First-principles data

Pb-substituted InP (F-43m, In-site dopant fraction 6.25%, dopant concentration 1.2×10²¹ cm⁻³), periodically repeated neutral impurity, at the pure host's r2SCAN+rVV10 lattice constants, SOC not included
functional: LAK on r2SCAN geometries
remark: not checked against measurements; its carriers are neither clearly free nor bound; the conduction band edge is ill-defined
change in energy on doping of the lowest component of the split majority-spin conduction band edge: -0.794 eV
fraction of the majority-spin conduction-band-edge spectral weight in the lowest of its split levels: 43 %
change in energy on doping of the second-lowest component of the split majority-spin conduction band edge: 0.304 eV
spectral weight of level 2 (second-lowest in energy) of the split conduction band edge, majority spin: 55 %

hydroxylated β-Ga2O3(010) at a terminal OH coverage of 5.8 nm⁻² and a bridging OH coverage of 5.8 nm⁻², C atom (in C2H5Ga; bonded to 3 H and C) of the adsorbed product of the step O-H* + O-GaEt2* → (O)2GaEt* + C2H6 (earlier: GaEt3 binds at O-H and loses Et as C2H6), surface coverage 0.73 nm⁻²
functional: HSE06 ΔSCF on r2SCAN+rVV10 geometries
remark: its lab check passed, but had no case like this; the product may have lower forms
binding energy Eb of the carbon 1s level with respect to the vacuum level of the surface without adsorbates (calibrated to one measured line): 289.40 eV

gas-phase ligand exchange via proton transfer ReF6 + (CH3)3CNH2 → Re((CH3)3CNH)F5 + HF
functional: transition-state theory with Eckart tunneling on r2SCAN-D4//ωB97X-D3(BJ)
remark: the same calculation in ωB97M-V missed its lab check on rates; strong spin-orbit coupling is left out
log10 k at 100 °C (high-pressure limit, k in cm³ molecule⁻¹ s⁻¹): -21.1
log10 k at 200 °C (high-pressure limit, k in cm³ molecule⁻¹ s⁻¹): -20.0
log10 k at 300 °C (high-pressure limit, k in cm³ molecule⁻¹ s⁻¹): -19.2
log10 k at 400 °C (high-pressure limit, k in cm³ molecule⁻¹ s⁻¹): -18.6

hydroxylated α-cristobalite SiO2(101) (4.9 OH/nm², single silanols), etch step (*CH2)Si(CH3)3 + H2O(g) → *CH3 + Si(CH3)3(OH)(g) (H2O breaking the last Si-C back bond), 1.63 nm² slab model
functional: transition-state theory on HSE06-D3(BJ)//r2SCAN+rVV10
remark: r2SCAN+rVV10 missed its lab check on barriers
log10 of the rate of passage through the TS in s⁻¹ per free site from the gas-phase reactant at 1 Torr and 25 °C: -26.3
log10 of the rate of passage through the TS in s⁻¹ per free site from the gas-phase reactant at 1 Torr and 250 °C: -14.7
log10 of the rate of passage through the TS in s⁻¹ per free site from the gas-phase reactant at 1 Torr and 600 °C: -8.4
base-10 logarithm of the first-order rate constant in s⁻¹ for reaction of the adsorbed reactant at 25 °C: -24.8
base-10 logarithm of the first-order rate constant in s⁻¹ for reaction of the adsorbed reactant at 250 °C: -9.3
base-10 logarithm of the first-order rate constant in s⁻¹ for reaction of the adsorbed reactant at 600 °C: -1.0

m-zirconium oxide, pair made of carbon on the oxygen site and silicon on the zirconium site, charge -1, spin 1/2, on the O site with 4 Zr at a mean 2.21 Å, about C1 symmetry, nucleus: O with 3 Zr at 2.04 to 2.17 Å, 3.12 Å from the atom with the most spin
functional: PBEsol on HSE06 geometries
remark: this charge is never the stable one
isotropic ¹⁷O hyperfine constant A_iso: -5.29 MHz
A_dip(¹⁷O) (A∥ = A_iso + 2A_dip): -3.23 MHz
¹⁷O NQCC: -0.70 MHz
atomic spin population (Voronoi partitioning): 0.026 electrons

hydroxyl-terminated α-Al2O3(0001) at a bridging OH coverage of 15.3 nm⁻², N atom (in C9H17N2Zr; bonded to 2 C and Zr; one of 2 alike) of the adsorbed product of the step O-H* + ZrCp(NMe2)3 → O-Zr(C5H5)(NMe2)2* + HNMe2, surface coverage 0.73 nm⁻²
functional: HSE06 ΔSCF on r2SCAN+rVV10 geometries
remark: not checked against measurements; the product may have lower forms
N 1s CLS relative to gas-phase ZrCp(NMe2)3 reference (N bonded to 2 C and Zr, mean over 3 atoms): -1.59 eV

copper dialuminide (I4/mcm), random distribution of interstitial boron, 11.9 for every 100 atomic sites of the perfect crystal
functional: GGA-PBEsol
remark: the interstitials may not be on their most stable site
root mean square deviation (RMSD) of atomic positions from the lattice sites: 0.34 Å
largest principal lattice strain in any cell vs. the perfect crystal at the same volume (±2 points): 2.6 %
mean coordination number (CN) of an interstitial with Al atoms: 4.9
mean coordination number (CN) of an interstitial with Cu atoms: 2.4

the gas-phase protolysis Nb(CH3O)2Cl3 + CH3OH → Nb(CH3O)3Cl2 + HCl
functional: transition-state theory with Eckart tunneling on ωB97M-V//ωB97X-D3(BJ)
remark: this method missed its lab check on rates
log10 k at 100 °C (high-pressure limit, k in cm³ molecule⁻¹ s⁻¹): -14.2
log10 k at 200 °C (high-pressure limit, k in cm³ molecule⁻¹ s⁻¹): -14.3
log10 k at 300 °C (high-pressure limit, k in cm³ molecule⁻¹ s⁻¹): -14.3
log10 k at 400 °C (high-pressure limit, k in cm³ molecule⁻¹ s⁻¹): -14.2